With r²SCAN, we obtain for YNiSn3 [I4/mmm] a ΔE vs. competing phases of 40 meV atom⁻¹ and a density of states at the Fermi level of 0.29 per eV per atom.